First-principles data

Q: What does r2SCAN give for Cu4 Pt1 Sr1 in P-6m2, No. 187?
A: The volume is 16 Å³/atom.

Experimentally, Bi1 Te3 Y1 (Bi2Te2S type, R-3m) has a density of 6.78 g/cm³ (directly measured density).
Q: What does r²SCAN+rVV10 give for Bi1 Te3 Y1 in P2₁/m, No. 11?
A: The energy above hull is 32 meV/atom, the cohesive energy is 3.82 eV/atom, the density is 6.29 g/cm³ and the formation energy with spin-orbit coupling is -0.897 eV/atom.

Task: estimate the r2SCAN result for Rb2Cu2TiS4 in P42/mcm.
Answer: electron density of states mass 1.2 m_e, effective density of conduction states at 300 K 3.1e+19 per cm³, distance to the next conduction band 0.00 eV, hole mass 1.6 m_e, hole density of states mass 2.0 m_e and effective density of valence states at 300 K 7e+19 per cm³

Task: estimate the r²SCAN+U result for O13 Tl2 V5 in I4mm, No. 107.
Answer: nearest neighbours (V–O) 1.60 Å and nearest neighbours (Tl–O) 3.01 Å

Task: estimate the r²SCAN+rVV10 result for Ca1 Cs6 S4 in P6₃mc, No. 186.
Answer: electron density of states mass 0.54 m_e, effective density of conduction states at 300 K 9.9e+18 per cm³, distance to the next conduction band 0.70 eV, hole mass 1.8 m_e, hole density of states mass 1.6 m_e and effective density of valence states at 300 K 5.2e+19 per cm³

Q: What does r2SCAN give for La3 N6 Pa2 Th1 in C2/m, No. 12?
A: The width of hyperbolic range is 0.00 eV and the mean interband ε2 from 800 to 2500 nm is 26.

Task: estimate the r2SCAN result for Sc2VGaN in P4/mmm.
Answer: nearest neighbours (V–N) 2.02 Å, nearest neighbours (Sc–N) 2.18 Å and nearest neighbours (Sc–Ga) 2.97 Å

Q: What does r2SCAN give for Na3 O8 Rh1 Sc3 in R-3m, No. 166?
A: The electron mass (in the ab plane) is 2.4 m_e.

Q: What does HSE06 give for F5 La1 Zn1 in C2/c, No. 15?
A: The theoretical least direct gap is 7.57 eV and the theoretical band gap with spin-orbit coupling is 7.55 eV.

Task: estimate the r2SCAN result for Ti8Zn in I4/mmm.
Answer: density 4.87 g/cm³

Task: estimate the r²SCAN+rVV10 shifted to the HSE06 gap result for C12H16Cl2CuN4O4 in P21/c.
Answer: refractive index at long wavelengths 1.68, electronic permittivity 2.83, refractive index at 589 nm 1.71, birefringence at long wavelengths 0.266, birefringence at 589 nm 0.284 and Abbe number 40

Q: What does r2SCAN give for MoMnPt2 in P4/mmm?
A: The nearest neighbours (Mn–Pt) is 2.74 Å and the nearest neighbours (Mo–Mo) is 2.76 Å.

Q: What does r2SCAN give for La2 Ni2 Sr1 in P4/mbm, No. 127?
A: The width of hyperbolic range is 0.00 eV and the mean interband ε2 from 800 to 2500 nm is 37.

Q: What does r²SCAN shifted to the HSE06 gap give for BiSc2TaO8 in Cmmm?
A: The theoretical onset above band gap is 0.62 eV, the onset of direct absorption at 10 per μm is 3.24 eV, the direct absorption at 589 nm is 0.053 per μm and the efficiency of an ideal solar cell 0.5 μm thick by direct absorption is 9.9 %.

Q: What does r²SCAN+rVV10 give for Fr2 Ni3 S4 in Fmmm, No. 69?
A: The electron mass (along a) is 0.69 m_e, the electron mass (along b) is 1.4 m_e and the electron mass (along c) is 2.7 m_e.

Task: estimate the r²SCAN+U+rVV10 shifted to the HSE06 gap result for V3TeI4Cl3 in Cm.
Answer: refractive index at long wavelengths 2.65, electronic permittivity 7.02, refractive index at 589 nm 2.21, birefringence at long wavelengths 0.419, birefringence at 589 nm 0.185 and onset of direct absorption at 1 per μm 1.27 eV

Task: estimate the r2SCAN result for Hf1 Nb1 Sn1 in I4mm, No. 107.
Answer: field gradient Vzz (Hf) -7.37 ×10²¹ V/m², field gradient's asymmetry (Hf) 0.00, quadrupole coupling size (Hf) 600 MHz, highest NQR line (Hf) 129 MHz, field gradient Vzz (Nb) -3.92 ×10²¹ V/m² and field gradient's asymmetry (Nb) 0.00

Task: estimate the r2SCAN result for K6(SeO5)(SeO4) in P41212.
Answer: mean Bader basin volume (K) 19.6 Å³, mean Bader basin volume (Se) 8.2 Å³ and mean Bader basin volume (O) 17.0 Å³

Task: estimate the r²SCAN+U+rVV10 result for Br8 Cs1 Mn2 Pd1 in P-1, No. 2.
Answer: quadrupole coupling size (Mn) 18.4 MHz and highest NQR line (Mn) 5.20 MHz

Q: What does r2SCAN give for SrYb4Si5O17 in P21/m?
A: The electrons per atom (filled shells, O 2p) is 5.1 and the band centre from the valence band top (filled shells, O 2p) is -2.75 eV.

Task: estimate the r2SCAN result for F12 Fr4 Hg3 Rb1 in Im-3m, No. 229.
Answer: plasma frequency 0.89 eV, rms Fermi velocity 1.54 ×10⁵ m/s, resistivity times mean free path 108 ×10⁻¹⁶ Ω m² and spin polarisation of current -100 %

Task: estimate the r²SCAN+rVV10 result for Ag1 Au1 Te2 Tl2 in P-6m2, No. 187.
Answer: states at the Fermi level per eV per atom of its element (Tl 6s) 0.001, states at the Fermi level per eV per atom of its element (Tl 6p) 0.00, states at the Fermi level per eV per atom of its element (Ag 4d) 0.00, states at the Fermi level per eV per atom of its element (Au 5d) 0.017, states at the Fermi level per eV per atom of its element (Te 5s) 0.00 and states at the Fermi level per eV per atom of its element (Te 5p) 0.024

Q: What does r2SCAN give for Mg4NiIrIn2 in P-6m2?
A: The mean Bader basin volume (Mg) is 7.0 Å³, the mean Bader basin volume (Ni) is 30.0 Å³, the mean Bader basin volume (Ir) is 39.9 Å³ and the mean Bader basin volume (In) is 26.6 Å³.

Q: What does r2SCAN give for Ga3 Pd1 Rh2 Sc3 in P-62m, No. 189?
A: The volume is 17 Å³/atom.

Q: What does r²SCAN+U shifted to the HSE06 gap give for F6 K1 Rb2 V1 in C2/m, No. 12?
A: The onset of direct absorption at 1 per μm is 7.57 eV, the theoretical onset above band gap is 3.89 eV, the onset of direct absorption at 10 per μm is 7.67 eV, the direct absorption at 589 nm is 0.00 per μm and the efficiency of an ideal solar cell 0.5 μm thick by direct absorption is 0.1 %.

Task: estimate the r2SCAN result for Co2 La5 Mg1 in Immm, No. 71 (remark: elastically unstable).
Answer: density 5.97 g/cm³

Task: estimate the r2SCAN result for B4 Rh5 Sr2 in Fmmm, No. 69.
Answer: mean Bader basin volume (Sr) 16.6 Å³, mean Bader basin volume (Rh) 17.3 Å³ and mean Bader basin volume (B) 9.3 Å³

Q: What does r2SCAN give for F6 Li1 Os1 in R-3, No. 148?
A: The bulk modulus is 18 GPa.

Q: What does r2SCAN give for Ag2 Al7 Ca3 in R-3m, No. 166?
A: The reflectance (450 nm) is 59 %, the reflectance (550 nm) is 59 %, the reflectance (633 nm) is 61 % and the reflectance (650 nm) is 61 %.

Q: What does r2SCAN give for In3 Mg2 Rh1 in Pmma, No. 51?
A: The states at the Fermi level per eV per atom of its element (Rh 4d) is 0.33, the states at the Fermi level per eV per atom of its element (In 5s) is 0.058 and the states at the Fermi level per eV per atom of its element (In 5p) is 0.37.

Task: estimate the r2SCAN result for Ag1 Zn2 Zr3 in P4/mmm, No. 123.
Answer: energy of formation -0.2 eV/atom

Task: estimate the r2SCAN result for Cu1 Ga1 Ru2 Sc4 in R-3m, No. 166.
Answer: mean interband ε2 from 800 to 2500 nm 31